DFT results

Sn3SiGe4 [P3m1], -1.5% biaxial strain in the (11-20) plane | PBE+SOC | mean in-plane stress, positive in tension: -1.168 GPa
rhombohedral AlAsInP [#160] | PBEsol | volume: 24 Å³/atom
orthorhombic ordered AlSb0.25As0.75 [#25] | revPBE | volume: 26 Å³/atom
SnSi3O8 [Immm] | SevenNet-l3i5 (machine-learned potential) | lowest optical phonon at the zone centre (negative if imaginary): 87.07 cm⁻¹
hexagonal AlB2N3 [#186] | PBEsol | calculated smallest direct gap: 4.883 eV
tetragonal SrCaTi2O6 (strontium calcium titanium oxide) [#123] | HSE06 | calculated band gap: 3.3 eV
wurtzite magnesium telluride | PET-OMat-S (machine-learned potential) | elastic constant C44: 10.34 GPa
tetragonal intermetallic WNb3 [#123] | LAK | calculated band gap: 0.0 eV